Calculated properties

1. Si(110) surface covered with adsorbed chlorine, neutral S atom on Si's site, cell cross-section 1.25 nm² parallel to the surface: r²SCAN+rVV10 (remark: this method missed its lab check; includes a rearrangement of the surface; includes the strain of a crowded layer; the dopant has lost some of that site's bonds) segregation energy from the sixth atomic layer to the third atomic layer, negative if favourable 0.00 eV